DFT results

[GW (G0W0@r2SCAN)] monoclinic Al2GeO4(OH)2 (C2/c, no. 15): theoretical energy gap = 7.82 eV
[r2SCAN] tetragonal LaPd4Ga2 intermetallic (P42/mnm, no. 136): worst-axis resistivity scaling figure of merit ρ_0 × λ = 25.0 ×10⁻¹⁶ Ω m²
[r2SCAN] rhombohedral CaScMg2Au4 intermetallic (R-3m, no. 166): bulk modulus = 76 GPa
[r2SCAN] monoclinic ZnAl2S4 (zinc aluminum sulfide) (Pm, no. 6): density-of-states mass of conduction electrons = 0.30 m_0, effective DOS N_c (T = 300 K) = 4.2e+18 per cm³, ΔE to next CB = 0.35 eV, hole eff. mass = 1.3 m_0, hole density-of-states effective mass = 3.1 m_0, 300 K effective density of valence-band states N_V = 1.4e+20 per cm³
[r2SCAN+rVV10] monoclinic Sr2GaSbAs (P21/m, no. 11): ħω_p = 2.25 eV, v_F,rms = 3.84 ×10⁵ m/s, product of resistivity and mean free path = 38.7 ×10⁻¹⁶ Ω m², lowest Drude plasma frequency = 0.68 eV, ħω_p (max) = 3.47 eV, ρ_0λ along the best axis = 16.6 ×10⁻¹⁶ Ω m²
[r2SCAN] orthorhombic Ba2YScO5 (barium yttrium scandium oxide) (Cmc21, no. 36): elastic constant C11 = 169 GPa, elastic constant C12 = 69.7 GPa, elastic constant C13 = 34.6 GPa, elastic constant C22 = 209 GPa, elastic constant C23 = 81.7 GPa, elastic constant C33 = 64.7 GPa
[r2SCAN] hexagonal Sc3Zr3IrTe2 (scandium zirconium iridium telluride) (P-62m, no. 189): magnitude of the Zr quadrupole coupling constant = 26.7 MHz, highest NQR transition frequency for Zr = 7.45 MHz, electric field gradient (EFG) V_zz at tellurium nuclei = -10.2 ×10²¹ V/m², η_Q(Te) = 0.00
[r2SCAN+rVV10] trigonal RbAgNbBr6 (rubidium silver niobium bromide) (P-31c, no. 163): energy separation between the spin-up and spin-down valence band maxima = 0.96 eV, opposite-spin CBM relative to the overall CBM = 0.47 eV